Simulation summary

r2SCAN run on MgCdS2 in P-4m2 finished: calculated energy gap = 2.48 eV
HISS run on Sr2AuN in P21/m, (110) surface, 8.9 Å film finished: calculated energy gap = 0.49 eV